Calculated properties

Task: estimate the DFT (r2SCAN) result for the bismuth osmium oxide Bi5Os2O12 (C2/m, No. 12).
Answer: mean Bader charge (Bi) 1.97 e, mean Bader charge (Os) 2.06 e and mean Bader charge (O) -1.17 e

Q: What does DFT (r2SCAN) give for the strontium magnesium tantalum oxide Sr3MgTa2O9 (P-3m1, No. 164)?
A: The mean Bader charge (Sr) is 1.64 e, the mean Bader charge (Mg) is 1.76 e, the mean Bader charge (Ta) is 2.97 e and the mean Bader charge (O) is -1.40 e.